Simulation summary

Within r2SCAN+rVV10, InBa$_2$Te$_4$ (space group P$\bar{1}$) is found to have an effective mass of holes at 5° to the b-axis of 1.1 m₀, an effective mass of holes at 3° to the a-axis of 2.2 m₀ and a hole effective mass perpendicular to the ab plane of 14 m₀. Within DFT-HSE06, FrMn(HSO$_4$)(SO$_4$)·2H$_2$O (space group P1) is found to have a magnitude of the largest Mn magnetic moment within atomic spheres of 4.29 μ_B. Within DFT-r2SCAN, In$_4$Au$_3$Ba$_2$Sb (space group P$\bar{4}$m2) is found to have a mean atoms-in-molecules (AIM) basin volume for Ba of 28.2 Å³, a mean atoms-in-molecules (AIM) basin volume for Au of 30.4 Å³, a mean atoms-in-molecules (AIM) basin volume for In of 23.8 Å³ and a mean atoms-in-molecules (AIM) basin volume for Sb of 31.8 Å³. Within DFT-r2SCAN, Zn$_3$AuCu$_4$ (space group Pmma) is found to have a mean atoms-in-molecules (AIM) basin volume for Cu of 12.2 Å³, a mean atoms-in-molecules (AIM) basin volume for Au of 18.9 Å³ and a mean atoms-in-molecules (AIM) basin volume for Zn of 12.2 Å³.